DFT results

WC-type MoN in P-6m2, (11-20) surface, 8.5 Å film | DFT (LDA) | DOS within ~0.2 eV of EF: 0.627 states/eV per atom
alpha-diplatinum silicide(100) surface, film thickness 5.9 Å | DFT-PBEsol (remark: doubtful) | DOS within ~0.2 eV of EF: 0.380 states/eV per atom
TaNbCP(11-20) surface in P-6m2, no. 187, film thickness 8.1 Å | DFT (LDA) (remark: doubtful: the cells may differ in a second way, such as a distortion that only some of them made, so their differences needn't come from the stated change) | DOS within ~0.2 eV of EF: 0.410 states/eV per atom
WNi in P4/mmm, (110) surface, 7.5 Å film | DFT-PBE | DOS within ~0.2 eV of EF: 0.920 states/eV per atom
alpha-aluminum(001) surface, film thickness 10.1 Å | DFT (LDA) (remark: doubtful: the k-mesh, or the interpolation on it, may be too coarse) | DOS within ~0.2 eV of EF: 0.445 states/eV per atom
hafnium tungsten vanadium carbide HfWVC3 in P3m1, no. 156, (11-20) facet, film thickness 7.8 Å | DFT-PBEsol | DOS within ~0.2 eV of EF: 0.434 states/eV per atom
iron oxychloride in Pmmn, no. 59, two-dimensional crystal, 3L | rVV10 (remark: not the ground state) | DOS within ~0.2 eV of EF: 0.957 states/eV per atom | spin polarization near the Fermi level: -44.57 % | largest on-site spin moment: 3.141 μ_B
WGeSi in Cmmm, no. 65 | DFT-r2SCAN | DOS within ~0.2 eV of EF: 0.141 states/eV per atom
Ti3CN2 in P-3m1, (10-10) surface, 7.8 Å film | DFT (LDA) | DOS within ~0.2 eV of EF: 0.404 states/eV per atom
Au-Sn compound AuSn3 in P4/mmm, no. 123, (110) facet, film thickness 4.2 Å | DFT-PBEsol (remark: doubtful) | DOS within ~0.2 eV of EF: 0.671 states/eV per atom
hafnium carbide Hf6C5 in C2/m, no. 12, (110) facet, film thickness 9.4 Å | DFT-r2SCAN | DOS within ~0.2 eV of EF: 0.426 states/eV per atom
cobalt gold silicide CoAuSi2 in Pmn21, no. 31, (100) facet, film thickness 7.0 Å | DFT-PBE | DOS within ~0.2 eV of EF: 0.570 states/eV per atom